{"formula": "gas-phase formation of VO(CH3)Cl2 and Al(CH3)2Cl from VOCl3 and Al(CH3)3 via ligand exchange", "xc": "transition-state theory with Eckart tunneling on ωB97M-V//ωB97X-D3(BJ)", "remark": "not checked against measurements; overstated, as the saddle lies below the reactants", "log10 P_rxn (per collision, T = 100 °C, high-pressure limit)": -2.7, "log10 P_rxn (per collision, T = 200 °C, high-pressure limit)": -3.4, "log10 P_rxn (per collision, T = 300 °C, high-pressure limit)": -3.9, "log10 P_rxn (per collision, T = 400 °C, high-pressure limit)": -4.2}
{"formula": "bare tungsten(110)", "case": "reaction C3H9Si* + H2O → C3H10Si + OH* at a full inhibitor layer of chlorotrimethylsilane (bound by SiMe3Cl → SiC3H9* + Cl*; 2.0 per nm²), lateral cell area 1.48 nm², under 10 Pa of gas", "xc": "transition-state theory on r2SCAN+rVV10", "remark": "this method missed its lab check on layers' densities and losses; the products lie above the transition state", "base-10 logarithm of the reactive sticking coefficient, 250 °C": -0.8}
{"formula": "amorphous HfO2 with 6.7×10¹⁴ OH/cm²", "case": "reaction O-H* + BCl3 → O-BCl2* + HCl, lateral cell area 1.19 nm², under 10 Pa of gas", "xc": "transition-state theory on r2SCAN+rVV10", "remark": "this method missed its lab check on sticking probabilities; one patch of a glass that a learned potential made; the products lie above the transition state; the saddle covers only an earlier part of the step; with estimated vibrations", "base-10 logarithm of the reactive sticking coefficient, 250 °C": 0.0}
{"formula": "gas-phase abstraction Ti(N(CH3)2)4 + CH3 → Ti(CH3NCH2)(N(CH3)2)3 + CH4", "xc": "transition-state theory with Eckart tunneling on ωB97M-V//ωB97X-D3(BJ)", "remark": "not checked against measurements", "log10 P_rxn (per collision, T = 100 °C, high-pressure limit)": -7.7, "log10 P_rxn (per collision, T = 200 °C, high-pressure limit)": -6.9, "log10 P_rxn (per collision, T = 300 °C, high-pressure limit)": -6.4, "log10 P_rxn (per collision, T = 400 °C, high-pressure limit)": -5.9}
{"formula": "gas-phase formation of GaHF2 and BH2F from GaF3 and BH3 via ligand exchange", "xc": "transition-state theory with Eckart tunneling on ωB97M-V//ωB97X-D3(BJ)", "remark": "not checked against measurements; in ωB97M-V at 300 °C it's limited by collisions, so only an upper bound; overstated, as the saddle lies below the reactants", "log10 P_rxn (per collision, T = 100 °C, high-pressure limit)": 0.0, "log10 P_rxn (per collision, T = 200 °C, high-pressure limit)": 0.0, "log10 P_rxn (per collision, T = 300 °C, high-pressure limit)": 0.0, "log10 P_rxn (per collision, T = 400 °C, high-pressure limit)": 0.0}
{"formula": "amorphous Al2O3 with 7.2 OH per nm²", "case": "reaction [C2H5O]* + Mo(PhEt)2 → [C2H5O]Mo(PhEt)* + PhEt (Mo(PhEt)2 = bis(ethylbenzene)molybdenum) at a full inhibitor layer of ethanol (bound by EtOH + OH* → C2H5O* + H2O; 5.4 per nm²), 1.11 nm² cell, gas at 10 Pa", "xc": "transition-state theory on HSE06-D3(BJ)//r2SCAN+rVV10", "remark": "not checked against measurements; an unconfirmed saddle; one patch of a glass that a learned potential made; the slab has a lower form; with estimated vibrations", "base-10 logarithm of the reactive sticking coefficient, 250 °C": -28.7}
{"formula": "β-Si3N4(0001) with 6.0 OH/nm² and 6.0 NH/nm²", "case": "reaction O-H* + MoCl5 → O-MoCl4* + HCl, lateral cell area 1.50 nm², under 10 Pa of gas", "xc": "transition-state theory on optB88-vdW//r2SCAN+rVV10", "remark": "r2SCAN+rVV10 missed its lab check on sticking probabilities; a higher saddle may lie on the way; the slab has a lower form", "base-10 logarithm of the reactive sticking coefficient, 250 °C": -4.1}
{"formula": "the gas-phase oxidative addition Rh(CH2CHCH2)(CO)2 + Si2H6 → Rh(CH2CHCH2)(SiH3)2(CO)2", "xc": "transition-state theory with Eckart tunneling on ωB97M-V//ωB97X-D3(BJ)", "remark": "this method missed its lab check on rates; may be far slower at low pressure", "log10 P_rxn (per collision, T = 100 °C, high-pressure limit)": -9.9, "log10 P_rxn (per collision, T = 200 °C, high-pressure limit)": -9.0, "log10 P_rxn (per collision, T = 300 °C, high-pressure limit)": -8.4, "log10 P_rxn (per collision, T = 400 °C, high-pressure limit)": -7.9}
{"formula": "gas-phase reaction Si(CH3)3(N(CH3)2) + Si(OH)(OSiH3)3 → Si(CH3)3(OSi(OSiH3)3) + HN(CH3)2", "case": "second reactant: a molecular model of a lone silanol; surface modeled: silica", "xc": "transition-state theory with Eckart tunneling on ωB97M-V//ωB97X-D3(BJ)", "remark": "not checked against measurements", "log10 P_rxn (per collision, T = 100 °C, high-pressure limit)": -11.7, "log10 P_rxn (per collision, T = 200 °C, high-pressure limit)": -11.1, "log10 P_rxn (per collision, T = 300 °C, high-pressure limit)": -10.7, "log10 P_rxn (per collision, T = 400 °C, high-pressure limit)": -10.4}
{"formula": "abstraction TaF5(g) + CH3(g) → TaF4(g) + CH3F(g)", "xc": "transition-state theory with Eckart tunneling on ωB97M-V//ωB97X-D3(BJ)", "remark": "not checked against measurements; strong spin-orbit coupling is left out", "log10 P_rxn (per collision, T = 100 °C, high-pressure limit)": -23.7, "log10 P_rxn (per collision, T = 200 °C, high-pressure limit)": -19.4, "log10 P_rxn (per collision, T = 300 °C, high-pressure limit)": -16.6, "log10 P_rxn (per collision, T = 400 °C, high-pressure limit)": -14.5}
{"formula": "gas-phase protolytic ligand exchange between TiCl4 and HN(CH3)2 forming Ti(N(CH3)2)Cl3 and HCl", "xc": "transition-state theory with Eckart tunneling on ωB97M-V//ωB97X-D3(BJ)", "remark": "this method missed its lab check on rates", "log10 P_rxn (per collision, T = 100 °C, high-pressure limit)": -11.4, "log10 P_rxn (per collision, T = 200 °C, high-pressure limit)": -10.0, "log10 P_rxn (per collision, T = 300 °C, high-pressure limit)": -9.1, "log10 P_rxn (per collision, T = 400 °C, high-pressure limit)": -8.4}
{"formula": "gas-phase reaction Ru(C2H5)Cp(CO) + Si(OH)3(Si(OH)3) → Ru(Si(OH)3)2(C2H5)Cp(CO)", "case": "second reactant: a molecular model of an oxygen vacancy, which is an Si-Si bond; surface modeled: silica", "xc": "transition-state theory with Eckart tunneling on ωB97M-V//ωB97X-D3(BJ)", "remark": "not checked against measurements", "log10 P_rxn (per collision, T = 100 °C, high-pressure limit)": -17.2, "log10 P_rxn (per collision, T = 200 °C, high-pressure limit)": -15.3, "log10 P_rxn (per collision, T = 300 °C, high-pressure limit)": -14.0, "log10 P_rxn (per collision, T = 400 °C, high-pressure limit)": -13.1}